Calculated properties

Ti2TaNbC4 (Pmmm), neutral C vacancy (next to 2 Nb, 2 Ta and 2 Ti), 32-atom cell by DFT-r2SCAN → avg. 1NN radial relaxation around the defect (+ outward, − inward) 0.098 angstrom, largest atomic shift in the host crystal 0.102 angstrom
Rh7Ga (Fm-3m) by optB86b-vdW → mean density of states in a window of roughly ±0.4 eV centred on EF 1.078 states/eV per atom
orthorhombic TiMn₂Pt₃(0 1 0) surface (Cmmm), 17.7 Å film by SevenNet-0 (machine-learned potential) (remark: not the ground state) → surface energy per unit area 1.29 J/m2
monoclinic Y₄CuIn(0 1 0) surface (P2₁/m), 13.9 Å film by r²SCAN+SOC → work function Φ 2.68 eV
rhombohedral NbS₂H (R3m) by DFT-r2SCAN → electron effective mass 0.70 mₑ
Sc4In4Te3Se5 (Cm) by DFT-r2SCAN → D_calc 5.240 g/cm3, average nearest-neighbour interatomic distance 2.864 angstrom, lattice parameter along the a axis 13.86 angstrom, b-axis lattice constant 7.993 angstrom, c-axis length 9.249 angstrom, lattice angle β of the conventional cell 118.8 degrees
monoclinic Cd₈Se₇Te (Pm), neutral antisite selenium on the cadmium sublattice (site 5 of 6), 32-atom cell by DFT-HSE06 → calculated maximum gap around the Fermi energy 1.495 eV, calculated energy of the lowest unoccupied state relative to the highest occupied state 1.495 eV
rock-salt SnSe (Fm-3m), N substituting for Se, 1 in 16 by SOGGA → calculated energy of the lowest unoccupied state relative to the highest occupied state 0.000 eV
monoclinic Ba₂Zn₂Al(0 1 0) surface (C2/m), 4.9 Å film by DFT-HSE06 (remark: doubtful: it includes the strain energy of another functional's geometry) → surface energy per unit area 0.43 J/m2
hexagonal SrAs₂O₆ (P6₃/mcm) by DFT-PBEsol → cell volume per atom 12.5 Å^3/atom
HfS₂Cl₂, substitutional tellurium impurity at the chlorine site in a sheet, 1 in 12 by HSE03 → calculated maximum gap around the Fermi energy 1.386 eV, calculated energy of the lowest unoccupied state relative to the highest occupied state 1.386 eV, M_tot per cell 1 μB, largest single-site spin moment (m_max) 0.585 μB
orthorhombic LuNiAl₂(0 0 1) surface (Cmcm), 6.8 Å film by DFT-PBEsol → work function Φ 3.99 eV